Relaxed structures from a DFT study of one HF molecule in borosilicate glass with four B to 15 Si (modelled as Si30B8O72)

They can include metastable forms, forms that only their symmetry keeps from distorting, and reference structures, such as a clean host or a free molecule. Many lattices were held, and may come from another functional. Learned potentials proposed many of the starting structures, and made any amorphous part.

A cell of the film with one added HF (8 B, 1 F, 1 H, 72 O and 30 Si atoms), relaxed in r2SCAN+rVV10:
112
Lattice="11.5515 0.1572 -0.0974 0.1577 11.8172 0.1142 -0.0971 0.1138 11.9483" pbc="T T T"
O 3.489 4.335 0.242
B 3.49 5.7 0.196
Si 1.084 6.832 0.331
B 1.743 10.466 0.331
Si 0.186 3.909 0.39
O 7.552 10.067 0.354
Si 8.847 11.017 0.36
O 0.414 10.704 0.519
O 6.768 4.73 0.647
O 8.297 0.681 0.789
O 2.555 6.426 0.894
O 5.116 9.565 1.133
O 2.463 9.747 1.244
O 9.901 10.376 1.415
O 0.206 7.524 1.509
B 11.228 10.663 1.55
O 0.294 3.892 2.005
Si 3.85 10.028 2.01
Si 7.73 1.242 2.203
O 7.712 2.845 2.182
Si 6.806 4.189 2.173
O 3.932 11.632 2.26
O 6.221 0.717 2.42
O 5.282 4.024 2.684
O 9.796 6.644 2.905
Si 11.298 7.248 2.918
O 0.251 10.649 2.872
O 7.546 5.292 3.062
Si 4.803 0.549 3.166
O 2.649 4.065 3.239
O 8.733 0.642 3.334
Si 1.072 4.373 3.354
O 0.796 5.97 3.545
O 3.939 9.286 3.454
O 4.097 1.907 3.623
Si 4.111 3.516 3.677
Si 8.87 5.711 3.85
O 11.273 8.515 3.913
Si 11.362 10.102 4.168
O 9.739 4.413 4.276
O 5.176 11.362 4.535
B 9.159 11.813 4.607
O 0.45 3.644 4.678
O 9.957 10.716 4.703
F 6.877 2.361 4.82
Si 4.498 9.916 4.853
B 10.768 4.078 5.121
H 7.495 1.731 5.208
O 4.382 3.986 5.18
O 8.398 6.496 5.179
O 0.941 10.239 5.353
O 5.65 8.998 5.511
O 8.428 0.506 5.652
B 2.073 10.825 5.802
O 3.243 10.108 5.853
O 1.87 0.31 6.118
O 6.179 5.474 6.316
O 10.564 4.02 6.469
Si 5.09 4.33 6.578
Si 7.579 6.23 6.553
Si 6.478 9.035 6.908
O 7.604 10.192 6.918
O 4.311 0.851 7.019
O 7.274 7.675 7.176
Si 8.196 11.646 7.219
Si 2.721 1.012 7.304
O 5.793 3.053 7.272
O 2.387 2.589 7.417
O 8.499 5.346 7.54
O 3.901 4.8 7.581
O 6.894 0.757 7.725
Si 10.053 4.941 7.703
Si 5.523 1.57 7.821
O 10.914 6.334 7.787
O 1.311 4.919 7.883
B 0.712 6.121 8.1
O 5.37 9.275 8.056
Si 2.607 4.015 8.153
O 9.452 11.657 8.226
O 1.427 7.203 8.501
O 2.321 0.259 8.679
O 10.251 4.142 9.09
O 1.081 9.774 9.093
O 5.057 1.61 9.354
O 5.397 7.001 9.372
Si 4.912 8.559 9.424
Si 9.816 0.362 9.562
O 11.428 0.396 9.56
Si 1.737 8.366 9.559
O 3.321 8.628 9.612
O 2.77 3.8 9.74
Si 1.427 11.253 9.685
O 9.295 1.849 9.872
O 5.566 4.811 10.228
Si 9.464 3.393 10.286
B 5.077 6.077 10.314
O 8.002 4.025 10.445
O 5.683 9.326 10.597
O 9.362 11.215 10.819
Si 5.031 1.465 10.949
O 1.136 7.945 11.015
O 2.191 11.024 11.111
Si 6.593 4.033 11.202
Si 2.744 3.286 11.265
O 4.252 6.5 11.338
O 3.563 1.916 11.463
O 6.112 2.522 11.53
O 5.518 11.791 11.531
O 1.222 3.043 11.725
O 10.238 3.599 11.698
O 0.281 5.554 11.797
Si 5.905 10.259 11.872

A cell of the film with one added HF (8 B, 1 F, 1 H, 72 O and 30 Si atoms), relaxed in r2SCAN+rVV10:
112
Lattice="11.5515 0.1572 -0.0974 0.1577 11.8172 0.1142 -0.0971 0.1138 11.9483" pbc="T T T"
O 3.461 4.366 0.206
B 3.492 5.73 0.226
Si 1.062 6.824 0.334
Si 0.176 3.887 0.375
B 1.66 10.503 0.38
Si 8.797 11.105 0.407
O 7.458 10.183 0.484
O 0.331 10.749 0.557
O 6.931 4.706 0.677
O 8.296 0.773 0.85
O 2.536 6.444 0.906
O 4.979 9.669 0.959
O 2.368 9.809 1.317
O 9.826 10.401 1.44
O 0.177 7.527 1.498
B 11.154 10.688 1.592
O 0.262 3.859 1.989
Si 3.808 10.09 1.976
Si 6.817 4.221 2.213
H 7.345 9.631 2.184
Si 7.726 1.251 2.299
O 3.912 11.69 2.26
O 7.662 2.853 2.397
O 6.212 0.716 2.461
O 5.251 4.089 2.604
O 9.776 6.636 2.877
Si 11.277 7.244 2.906
O 0.174 10.648 2.912
O 7.509 5.327 3.143
F 7.253 9.602 3.125
Si 4.786 0.567 3.19
O 2.622 4.054 3.18
Si 1.045 4.358 3.324
O 8.726 0.627 3.396
O 3.991 9.305 3.381
O 0.772 5.954 3.514
Si 4.099 3.574 3.621
O 4.162 1.964 3.658
Si 8.871 5.741 3.876
O 11.256 8.491 3.92
Si 11.293 10.08 4.203
O 9.733 4.434 4.3
O 5.099 11.393 4.57
O 0.443 3.629 4.652
O 9.884 10.655 4.738
B 9.085 11.765 4.674
Si 4.483 9.906 4.817
O 4.384 4.128 5.097
B 10.78 4.096 5.121
O 8.471 6.548 5.213
O 0.867 10.228 5.391
O 5.611 8.984 5.495
O 8.35 0.425 5.703
O 3.184 10.034 5.776
B 2.032 10.773 5.804
O 1.863 0.246 6.162
O 6.368 5.292 6.284
O 10.625 4.069 6.475
Si 5.204 4.216 6.477
Si 7.65 6.217 6.572
O 5.871 2.793 6.869
Si 6.416 8.99 6.899
O 7.586 10.09 6.965
O 4.296 0.684 7.112
O 7.149 7.598 7.189
Si 8.163 11.558 7.244
Si 2.715 0.952 7.341
O 2.455 2.548 7.39
O 4.138 4.604 7.631
O 8.632 5.455 7.6
O 1.538 4.985 7.657
Si 10.166 4.984 7.73
Si 5.545 1.487 7.756
O 11.096 6.326 7.847
O 6.859 0.594 7.864
O 5.282 9.238 8.025
Si 2.717 3.984 8.094
B 0.905 6.127 8.054
O 9.434 11.576 8.244
O 1.619 7.181 8.534
O 2.265 0.291 8.745
O 10.338 4.136 9.093
O 1.112 9.756 9.099
O 5.103 1.882 9.258
O 5.378 7.015 9.425
Si 4.928 8.58 9.446
Si 9.759 0.34 9.56
O 11.367 0.337 9.603
Si 1.79 8.371 9.602
O 2.698 3.867 9.7
Si 1.386 11.239 9.721
O 9.28 1.856 9.809
O 3.36 8.696 9.77
Si 9.49 3.387 10.248
O 5.597 4.852 10.311
O 8.036 4.051 10.386
B 5.104 6.114 10.399
O 5.823 9.362 10.531
Si 5.063 1.572 10.839
O 9.245 11.261 10.847
O 1.113 7.934 11.017
Si 2.728 3.324 11.216
Si 6.666 4.055 11.214
O 2.125 11.033 11.16
O 5.54 11.861 11.317
O 3.589 1.973 11.372
O 6.155 2.549 11.527
O 4.318 6.54 11.452
O 1.225 3.033 11.709
O 10.235 3.562 11.679
O 0.269 5.54 11.804
Si 5.867 10.351 11.78

A cell of the film with one added HF (8 B, 1 F, 1 H, 72 O and 30 Si atoms), relaxed in r2SCAN+rVV10:
112
Lattice="11.5515 0.1572 -0.0974 0.1577 11.8172 0.1142 -0.0971 0.1138 11.9483" pbc="T T T"
O 3.422 4.365 0.217
B 3.466 5.728 0.233
Si 1.041 6.841 0.344
Si 0.141 3.913 0.354
O 7.478 10.217 0.391
B 1.662 10.487 0.377
Si 8.817 11.099 0.403
O 0.327 10.672 0.544
O 6.945 4.686 0.665
O 8.33 0.779 0.847
O 2.515 6.451 0.909
O 5.022 9.696 1.007
O 2.393 9.823 1.325
O 0.185 7.541 1.532
O 9.822 10.398 1.464
B 11.16 10.639 1.591
O 0.246 3.886 1.963
Si 3.826 10.081 1.989
H 2.373 0.792 2.091
F 1.559 1.282 2.051
Si 6.814 4.216 2.203
Si 7.753 1.236 2.293
O 3.908 11.701 2.304
O 7.625 2.831 2.413
O 6.255 0.637 2.462
O 5.243 4.113 2.586
O 9.789 6.623 2.885
Si 11.293 7.225 2.933
O 0.201 10.57 2.905
O 7.515 5.319 3.128
Si 4.84 0.563 3.215
O 2.62 4.027 3.175
Si 1.039 4.326 3.308
O 8.747 0.629 3.406
O 4.006 9.313 3.402
O 0.784 5.927 3.528
O 4.226 1.967 3.649
Si 4.103 3.579 3.607
Si 8.873 5.73 3.871
O 11.269 8.453 3.975
Si 11.309 10.051 4.21
O 9.717 4.422 4.316
O 0.427 3.595 4.632
O 5.132 11.379 4.586
O 9.892 10.636 4.726
B 9.121 11.768 4.682
Si 4.485 9.905 4.847
O 4.385 4.126 5.085
B 10.776 4.068 5.117
O 8.455 6.562 5.192
O 0.873 10.236 5.401
O 5.636 8.989 5.5
O 8.394 0.425 5.715
O 3.191 10.04 5.798
B 2.034 10.783 5.819
O 1.875 0.254 6.174
O 6.337 5.339 6.264
O 10.633 4.036 6.474
Si 5.194 4.244 6.468
Si 7.644 6.226 6.556
O 5.877 2.837 6.886
Si 6.427 8.996 6.921
O 7.573 10.119 6.983
O 4.317 0.714 7.093
O 7.183 7.614 7.196
Si 2.734 0.963 7.347
Si 8.181 11.578 7.26
O 2.458 2.557 7.402
O 4.117 4.64 7.606
O 8.615 5.423 7.559
O 1.517 4.992 7.656
Si 10.152 4.966 7.71
Si 5.556 1.519 7.759
O 11.064 6.32 7.814
O 6.881 0.64 7.858
B 0.871 6.128 8.046
O 5.276 9.22 8.03
Si 2.709 4.004 8.088
O 9.447 11.575 8.261
O 1.567 7.187 8.542
O 2.313 0.28 8.749
O 10.315 4.148 9.09
O 1.107 9.772 9.103
O 5.094 1.888 9.26
O 5.365 7.004 9.434
Si 4.907 8.567 9.454
Si 9.796 0.351 9.567
O 11.406 0.379 9.578
Si 1.762 8.375 9.605
O 2.722 3.902 9.691
Si 1.408 11.252 9.721
O 9.293 1.858 9.807
O 3.336 8.676 9.757
Si 9.466 3.393 10.241
O 7.991 4.016 10.349
O 5.564 4.838 10.32
B 5.083 6.104 10.408
O 5.773 9.357 10.546
Si 5.02 1.569 10.84
O 9.331 11.268 10.866
O 1.097 7.96 11.032
Si 2.693 3.342 11.201
Si 6.641 4.034 11.207
O 2.133 11.037 11.168
O 5.471 11.857 11.319
O 3.543 1.981 11.36
O 6.113 2.538 11.545
O 4.298 6.533 11.461
O 1.167 3.083 11.622
O 10.184 3.605 11.68
O 0.229 5.575 11.799
Si 5.877 10.361 11.782

A cell of the film with one added HF (8 B, 1 F, 1 H, 72 O and 30 Si atoms), relaxed in r2SCAN+rVV10:
112
Lattice="11.5515 0.1572 -0.0974 0.1577 11.8172 0.1142 -0.0971 0.1138 11.9483" pbc="T T T"
O 3.454 4.35 0.238
B 3.492 5.714 0.251
Si 0.169 3.903 0.391
Si 1.07 6.831 0.355
O 7.517 10.202 0.421
B 1.714 10.487 0.402
Si 8.846 11.097 0.431
O 0.393 10.753 0.589
O 6.927 4.665 0.693
O 8.343 0.772 0.878
O 2.539 6.435 0.927
O 5.051 9.656 1.044
O 2.422 9.774 1.328
O 0.198 7.533 1.529
O 9.881 10.414 1.474
B 11.206 10.691 1.619
O 0.266 3.88 2.005
Si 3.846 10.063 2.018
Si 6.82 4.189 2.23
Si 7.752 1.222 2.322
O 3.921 11.667 2.307
O 7.661 2.825 2.438
O 6.241 0.671 2.475
O 5.256 4.082 2.638
O 9.81 6.606 2.894
Si 11.3 7.248 2.934
O 0.234 10.641 2.941
O 7.529 5.301 3.141
Si 4.817 0.542 3.213
O 2.626 4.024 3.218
Si 1.053 4.36 3.344
O 8.748 0.608 3.431
O 4.009 9.288 3.437
O 0.799 5.959 3.548
O 4.199 1.942 3.683
Si 4.109 3.55 3.652
F 7.905 9.037 3.74
Si 8.872 5.744 3.881
O 11.242 8.494 3.949
Si 11.346 10.085 4.232
H 8.043 8.302 4.316
O 9.699 4.479 4.444
O 5.158 11.365 4.59
O 0.418 3.623 4.651
B 9.132 11.78 4.723
O 9.985 10.716 4.821
Si 4.519 9.894 4.864
O 4.391 4.095 5.133
O 8.38 6.665 5.141
B 10.791 4.083 5.182
O 0.953 10.172 5.402
O 5.646 8.971 5.549
O 8.366 0.431 5.74
B 2.084 10.759 5.845
O 3.252 10.044 5.855
O 1.885 0.236 6.192
O 6.347 5.334 6.277
O 10.695 4 6.539
Si 5.213 4.226 6.507
Si 7.639 6.247 6.549
O 5.918 2.833 6.934
Si 6.437 9.005 6.964
O 7.603 10.107 7.022
O 4.335 0.722 7.096
O 7.192 7.615 7.231
Si 8.194 11.575 7.289
Si 2.752 0.952 7.358
O 2.465 2.545 7.419
O 8.664 5.439 7.484
O 4.143 4.612 7.656
O 1.549 4.986 7.676
Si 10.186 4.976 7.729
Si 5.573 1.506 7.789
O 11.103 6.328 7.816
O 6.891 0.619 7.905
Si 2.725 3.983 8.12
B 0.911 6.129 8.057
O 5.302 9.234 8.084
O 9.472 11.585 8.278
O 1.61 7.184 8.551
O 2.342 0.27 8.763
O 10.309 4.2 9.134
O 1.137 9.761 9.117
O 5.094 1.86 9.288
O 5.385 6.989 9.45
Si 4.937 8.557 9.497
Si 9.827 0.354 9.585
O 11.438 0.367 9.599
Si 1.794 8.368 9.622
O 2.7 3.87 9.725
Si 1.441 11.239 9.739
O 9.341 1.871 9.811
O 3.365 8.666 9.796
Si 9.486 3.4 10.271
O 5.579 4.818 10.333
O 8.007 4.008 10.393
B 5.103 6.087 10.422
O 5.814 9.32 10.596
Si 5.039 1.533 10.869
O 9.355 11.286 10.89
O 1.115 7.939 11.038
Si 2.718 3.316 11.238
Si 6.645 4.013 11.233
O 2.175 11.016 11.178
O 5.496 11.824 11.349
O 3.566 1.958 11.389
O 4.32 6.518 11.476
O 6.132 2.512 11.561
O 1.207 3.041 11.719
O 10.217 3.594 11.708
O 0.267 5.554 11.819
Si 5.909 10.331 11.831

A cell of the film with one added HF (8 B, 1 F, 1 H, 72 O and 30 Si atoms), relaxed in r2SCAN+rVV10:
112
Lattice="11.5515 0.1572 -0.0974 0.1577 11.8172 0.1142 -0.0971 0.1138 11.9483" pbc="T T T"
O 3.416 4.374 0.175
B 3.454 5.737 0.209
Si 0.147 3.877 0.333
Si 1.01 6.822 0.276
B 1.622 10.536 0.385
Si 8.782 11.098 0.445
O 7.443 10.21 0.467
O 0.312 10.835 0.597
O 6.952 4.723 0.671
O 8.294 0.786 0.866
O 2.48 6.449 0.863
O 4.942 9.666 0.913
O 2.326 9.808 1.303
O 0.123 7.533 1.432
O 9.822 10.433 1.499
B 11.145 10.75 1.636
O 0.267 3.848 1.947
Si 3.779 10.09 1.932
Si 6.8 4.246 2.205
O 3.885 11.693 2.216
Si 7.698 1.264 2.3
O 7.614 2.865 2.406
O 6.196 0.689 2.458
O 5.228 4.136 2.57
Si 11.26 7.265 2.849
O 9.753 6.659 2.864
O 0.179 10.703 2.953
Si 4.748 0.574 3.15
O 2.615 4.09 3.17
O 7.489 5.343 3.157
Si 1.033 4.375 3.283
O 3.976 9.311 3.341
O 8.672 0.678 3.438
O 0.751 5.97 3.449
O 4.141 1.985 3.593
Si 4.09 3.595 3.59
Si 8.863 5.758 3.862
O 11.259 8.515 3.853
Si 11.255 10.09 4.212
O 9.712 4.462 4.322
O 5.032 11.407 4.545
O 0.429 3.661 4.618
O 9.804 10.63 4.661
B 9.057 11.774 4.684
Si 4.415 9.919 4.789
O 4.413 4.114 5.072
B 10.786 4.131 5.118
O 8.484 6.613 5.204
O 0.777 10.264 5.445
O 5.566 9.009 5.457
O 8.369 0.4 5.747
O 3.108 10.017 5.73
H 9.548 7.953 5.827
B 1.971 10.78 5.81
O 1.855 0.251 6.169
O 6.464 5.187 6.236
Si 5.253 4.159 6.442
F 10.094 8.453 6.414
O 10.661 4.121 6.473
Si 7.655 6.206 6.568
O 5.879 2.716 6.82
Si 6.348 8.979 6.878
O 7.536 10.057 6.941
O 4.291 0.634 7.139
O 7.048 7.561 7.136
Si 2.715 0.954 7.341
O 2.503 2.559 7.35
Si 8.155 11.501 7.266
O 4.219 4.58 7.612
O 1.631 5.028 7.565
O 8.689 5.531 7.596
Si 5.548 1.445 7.758
Si 10.201 4.99 7.761
O 6.85 0.54 7.887
Si 2.769 4 8.045
O 11.172 6.277 7.98
O 5.216 9.218 8.002
B 0.981 6.129 8.053
O 9.405 11.493 8.285
O 1.697 7.199 8.498
O 2.241 0.337 8.755
O 10.301 4.069 9.077
O 1.131 9.775 9.063
O 5.126 1.9 9.249
O 5.364 7.034 9.445
Si 4.911 8.599 9.456
Si 9.738 0.298 9.581
O 11.346 0.337 9.587
Si 1.794 8.388 9.579
O 2.697 3.901 9.652
Si 1.369 11.254 9.71
O 9.227 1.809 9.81
O 3.353 8.721 9.82
Si 9.451 3.34 10.24
O 5.584 4.871 10.321
O 8.004 4.021 10.367
B 5.093 6.132 10.418
O 5.833 9.402 10.496
Si 5.044 1.582 10.831
O 9.277 11.236 10.898
O 1.065 7.927 10.959
Si 2.701 3.339 11.164
Si 6.648 4.06 11.216
O 2.086 11.042 11.156
O 3.557 1.987 11.322
O 5.507 11.875 11.318
O 4.307 6.55 11.475
O 6.111 2.568 11.552
O 1.191 3.042 11.633
O 10.2 3.534 11.669
O 0.214 5.533 11.762
Si 5.871 10.365 11.774

A cell of the film with one added HF (8 B, 1 F, 1 H, 72 O and 30 Si atoms), relaxed in r2SCAN+rVV10:
112
Lattice="11.9836 0.0909 0.2505 0.0905 11.5842 0.0179 0.25 0.0179 11.8101" pbc="T T T"
Si 3.239 8.232 0.147
Si 0.677 1.631 0.215
O 10.313 5.861 0.247
Si 1.002 10.235 0.187
Si 10.085 10.121 0.291
O 11.054 1.867 0.371
O 8.903 2.751 0.543
O 6.678 7.945 0.474
O 1.097 0.159 0.725
O 2.259 9.388 0.697
O 11.545 9.755 0.935
B 10.071 2.385 1.159
O 1.293 2.746 1.185
Si 8.097 8.119 1.175
O 9.292 11.103 1.33
O 3.525 7.207 1.372
B 9.836 6.062 1.501
O 8.647 6.705 1.734
O 7.929 9.13 2.435
O 10.287 2.566 2.484
O 3.532 2.901 2.522
O 10.56 5.556 2.52
Si 1.915 2.997 2.639
Si 8.711 10.512 2.745
Si 3.645 7.404 2.974
O 5.88 3.919 3.07
O 1.496 4.5 3.085
O 3.386 8.951 3.342
O 5.471 1.322 3.432
Si 4.814 2.776 3.486
O 5.12 6.972 3.499
O 7.72 11.535 3.473
O 1.379 1.914 3.708
O 8.079 3.327 3.688
B 7.075 4.242 3.668
O 2.502 6.548 3.715
O 9.952 10.201 3.707
Si 9.655 3.035 3.895
B 10.704 5.513 3.872
B 2.121 5.284 4.018
O 0.314 11.148 3.972
Si 6.228 0.151 4.214
O 5.392 10.41 4.192
O 7.195 5.457 4.281
O 2.946 11.384 4.252
Si 3.831 10.042 4.425
Si 1.422 0.507 4.481
O 10.413 4.337 4.511
O 11.19 6.59 4.551
Si 5.944 6.392 4.766
O 9.895 1.79 4.874
Si 11.019 10.493 4.864
O 4.377 3.029 5.024
O 2.422 4.763 5.249
O 11.502 9.075 5.471
O 4.934 5.532 5.69
O 6.567 7.573 5.665
Si 10.803 7.634 5.717
O 9.197 7.822 5.691
O 6.506 0.48 5.795
Si 3.865 4.328 5.839
O 3.643 9.425 5.915
B 9.8 1.084 6.03
O 1.19 0.743 6.057
O 10.336 11.375 6.064
Si 7.832 8.181 6.458
O 7.64 9.784 6.523
O 9.274 1.668 7.144
O 11.323 7.083 7.136
Si 6.742 11.012 7.051
O 3.724 3.884 7.353
Si 3.852 9.864 7.463
Si 1.46 0.461 7.615
O 5.329 10.509 7.629
O 2.752 10.982 7.837
O 7.945 7.634 7.965
O 1.872 1.895 8.233
O 7.128 2.809 8.224
O 7.423 0.176 8.274
Si 8.22 1.61 8.349
O 1.52 7.205 8.363
O 3.73 8.583 8.427
Si 11.905 7.456 8.588
O 12.178 11.54 8.558
O 6.883 5.384 8.719
Si 3.705 4.368 8.881
O 3.752 5.971 8.915
O 11.529 8.989 8.952
Si 2.94 7.348 9.108
Si 7.47 6.796 9.248
Si 6.59 3.907 9.303
B 1.901 2.482 9.461
O 2.414 3.741 9.625
O 5.019 3.754 9.598
O 11.285 6.401 9.63
Si 11.867 10.402 9.659
O 8.947 1.763 9.794
H 7.468 10.885 9.788
O 6.32 7.631 10.013
O 9.936 4.175 10.201
O 8.719 6.527 10.236
O 1.201 10.194 10.365
O 1.44 1.781 10.517
Si 10.118 5.762 10.516
F 7.43 10.38 10.593
O 10.609 10.778 10.632
O 7.393 3.67 10.691
O 2.753 7.538 10.704
Si 8.898 3.062 10.782
B 6.086 8.18 11.24
O 4.905 8.842 11.457
O 9.476 8.77 11.995

A cell of the film with one added HF (8 B, 1 F, 1 H, 72 O and 30 Si atoms), relaxed in r2SCAN+rVV10:
112
Lattice="11.9836 0.0909 0.2505 0.0905 11.5842 0.0179 0.25 0.0179 11.8101" pbc="T T T"
Si 0.669 1.619 0.221
O 10.354 5.902 0.231
Si 3.226 8.203 0.168
Si 0.991 10.22 0.19
Si 10.077 10.125 0.292
O 11.046 1.85 0.373
O 8.902 2.756 0.54
O 6.68 7.871 0.531
O 1.083 0.143 0.73
O 2.249 9.372 0.696
O 11.53 9.735 0.937
B 10.067 2.386 1.152
O 1.266 2.737 1.2
Si 8.109 8.109 1.199
O 9.28 11.109 1.325
O 3.479 7.177 1.398
B 9.89 6.064 1.491
O 8.723 6.728 1.765
O 7.931 9.133 2.444
O 10.288 2.578 2.481
O 3.508 2.917 2.519
O 10.596 5.502 2.504
Si 1.893 2.999 2.65
Si 8.7 10.526 2.746
Si 3.617 7.39 2.999
O 5.853 3.916 3.058
O 1.464 4.498 3.108
O 5.438 1.309 3.388
O 3.348 8.938 3.352
O 7.695 11.546 3.45
Si 4.793 2.766 3.474
O 5.098 6.972 3.515
B 7.051 4.237 3.644
O 1.377 1.919 3.728
O 8.05 3.313 3.66
O 9.944 10.23 3.704
O 2.483 6.534 3.754
Si 9.617 3.017 3.877
B 10.683 5.514 3.859
B 2.108 5.266 4.044
O 0.306 11.166 3.967
O 5.374 10.395 4.145
Si 6.196 0.146 4.188
O 7.188 5.455 4.245
O 2.937 11.376 4.265
Si 3.821 10.031 4.424
Si 1.419 0.508 4.492
O 10.341 4.348 4.531
O 11.14 6.591 4.542
Si 5.942 6.381 4.767
O 9.875 1.793 4.87
Si 11.014 10.509 4.86
O 4.375 3.001 5.02
O 2.424 4.728 5.263
O 11.504 9.083 5.438
O 4.941 5.503 5.683
O 6.572 7.55 5.671
Si 10.793 7.654 5.713
O 9.195 7.865 5.699
O 6.456 0.485 5.761
Si 3.875 4.299 5.843
O 3.657 9.415 5.917
B 9.804 1.096 6.042
O 1.183 0.741 6.068
O 10.339 11.386 6.065
H 9.784 4.664 6.15
Si 7.82 8.202 6.459
O 7.599 9.8 6.483
F 9.338 4.934 6.944
Si 6.733 11.043 7.042
O 11.371 7.11 7.107
O 9.316 1.701 7.154
O 3.743 3.86 7.36
Si 3.863 9.863 7.466
Si 1.458 0.451 7.624
O 5.319 10.541 7.629
O 2.73 10.952 7.837
O 7.937 7.688 7.977
O 7.434 0.22 8.208
O 1.887 1.877 8.247
O 7.15 2.842 8.218
Si 8.228 1.625 8.339
O 1.54 7.244 8.354
O 3.767 8.582 8.438
Si 11.923 7.468 8.572
O 12.17 11.545 8.568
O 6.857 5.425 8.726
Si 3.723 4.358 8.885
O 3.75 5.963 8.903
O 11.515 8.991 8.951
Si 2.958 7.35 9.104
Si 7.495 6.813 9.242
Si 6.61 3.934 9.293
B 1.914 2.471 9.472
O 2.434 3.727 9.632
O 5.04 3.763 9.607
O 11.319 6.397 9.606
Si 11.856 10.401 9.659
O 8.953 1.779 9.79
O 6.371 7.662 10.047
O 9.985 4.173 10.228
O 8.753 6.525 10.215
O 1.187 10.183 10.37
O 1.446 1.776 10.531
Si 10.153 5.765 10.498
O 10.601 10.781 10.636
O 7.423 3.714 10.681
O 2.768 7.524 10.704
Si 8.914 3.075 10.773
B 6.09 8.117 11.295
O 4.917 8.79 11.515
O 9.417 8.805 11.968

A cell of the film with one added HF (8 B, 1 F, 1 H, 72 O and 30 Si atoms), relaxed in r2SCAN+rVV10:
112
Lattice="11.9836 0.0909 0.2505 0.0905 11.5842 0.0179 0.25 0.0179 11.8101" pbc="T T T"
Si 1.037 10.257 0.133
Si 0.614 1.654 0.201
Si 3.233 8.2 0.156
Si 10.111 10.147 0.287
O 10.985 1.724 0.531
O 6.731 7.903 0.509
O 1.19 0.196 0.588
O 8.891 2.77 0.597
O 2.268 9.386 0.662
O 11.575 9.826 0.934
O 1.239 2.763 1.178
Si 8.158 8.105 1.195
B 10.025 2.358 1.25
O 9.275 11.105 1.314
O 3.453 7.169 1.388
B 9.929 6.059 1.471
O 8.745 6.702 1.736
O 3.524 2.922 2.47
O 10.666 5.54 2.473
O 7.981 9.11 2.454
O 10.233 2.605 2.564
Si 1.908 3 2.615
Si 8.713 10.527 2.742
O 5.876 3.913 3.043
Si 3.595 7.397 2.986
O 1.496 4.493 3.106
O 3.33 8.952 3.319
O 5.434 1.311 3.392
Si 4.798 2.773 3.442
O 7.688 11.54 3.427
O 5.082 6.993 3.498
O 1.412 1.91 3.693
B 7.048 4.242 3.68
O 9.952 10.274 3.719
O 8.033 3.314 3.793
B 10.719 5.559 3.837
O 2.478 6.542 3.765
Si 9.623 3.087 3.974
O 0.312 11.184 4.009
B 2.107 5.269 4.052
O 5.375 10.39 4.126
Si 6.196 0.14 4.175
O 7.167 5.48 4.245
O 2.942 11.368 4.303
Si 3.824 10.018 4.409
Si 1.435 0.528 4.506
O 10.353 4.433 4.522
O 11.188 6.664 4.483
Si 5.922 6.407 4.751
Si 11.006 10.543 4.893
O 9.926 1.878 4.975
O 4.362 3.027 4.982
O 2.409 4.745 5.285
O 11.472 9.115 5.487
O 4.926 5.527 5.673
O 6.556 7.577 5.655
Si 10.8 7.658 5.693
O 9.191 7.813 5.69
O 6.471 0.46 5.752
Si 3.872 4.311 5.827
O 3.687 9.354 5.884
O 1.208 0.81 6.077
B 9.826 1.139 6.11
O 10.329 11.419 6.096
Si 7.822 8.187 6.446
O 7.64 9.787 6.504
Si 6.743 11.022 7.035
O 11.361 7.073 7.084
O 9.333 1.707 7.246
O 3.793 3.846 7.346
Si 3.875 9.82 7.428
Si 1.487 0.433 7.617
O 5.329 10.501 7.601
O 2.73 10.899 7.77
O 7.929 7.623 7.951
O 7.417 0.203 8.219
O 1.984 1.804 8.304
O 7.146 2.824 8.266
Si 8.218 1.594 8.398
O 1.533 7.205 8.354
O 3.77 8.55 8.412
Si 11.916 7.435 8.55
O 12.186 11.52 8.533
O 6.843 5.396 8.757
Si 3.711 4.35 8.862
O 3.766 5.95 8.889
O 11.51 8.96 8.927
Si 2.959 7.332 9.091
Si 7.483 6.8 9.248
Si 6.604 3.912 9.337
B 1.856 2.491 9.471
O 2.421 3.737 9.605
O 5.015 3.734 9.643
O 11.293 6.348 9.559
Si 11.863 10.376 9.625
O 8.902 1.741 9.869
O 6.367 7.658 10.042
O 9.93 4.149 10.228
O 8.746 6.514 10.212
O 1.203 10.147 10.318
O 1.117 1.969 10.465
Si 10.144 5.74 10.489
H 4.472 2.423 10.639
O 10.615 10.767 10.609
O 7.383 3.689 10.738
O 2.786 7.512 10.689
Si 8.885 3.052 10.832
F 4.01 1.67 10.984
B 6.112 8.125 11.296
O 4.935 8.778 11.53
O 10.628 5.903 12.013
O 9.491 8.795 11.983
